{"formula": "Sc7NiBr12", "sg": "R-3", "case": "neutral Sc vacancy (next to 5 Br and 1 Ni), 40-atom cell", "xc": "PBEsol0", "remark": "doubtful", "calculated largest eigenvalue gap in the neighborhood of the Fermi level [eV]": 1.115, "calculated ε(lowest unoccupied) − ε(highest occupied) [eV]": 1.115}
{"formula": "CeTeCl", "case": "(001) slab, around 8 angstroms thick, outermost tellurium swapped out for selenium", "xc": "DFT-PBEsol", "net magnetic moment μ [μ_B/atom]": 0.33}
{"formula": "hexagonal Zn4Al3(0001)", "sg": "#176", "case": "thickness t = 4.6 Å", "xc": "DFT-HSE06", "calculated band gap [eV]": 0.00}
{"formula": "monoclinic Zn7Al", "sg": "#12", "case": "neutral interstitial H, 32-atom simulation cell", "xc": "DFT-r2SCAN", "maximum host-atom displacement Δr_max [angstrom]": 0.163}
{"formula": "rhombohedral Hf2CN", "sg": "#160", "case": "neutral N-on-C antisite defect, 28-atom simulation cell", "xc": "optB86b-vdW", "electronic DOS in a window of about ±0.4 eV centered on the Fermi energy [states/eV per atom]": 0.324}
{"formula": "trigonal BaZn2Sb2(11-20)", "sg": "#164", "case": "thickness t = 9.1 Å", "xc": "DFT (LDA)", "electron affinity χ [eV]": 3.08}
{"formula": "cubic MoAl", "sg": "#227", "xc": "v2-sregTM", "calculated band gap [eV]": 0.00}
{"formula": "hexagonal Ru3Ir(10-10)", "sg": "#194", "case": "thickness t = 9.3 Å", "xc": "r²SCAN+rVV10", "work function [eV]": 5.15}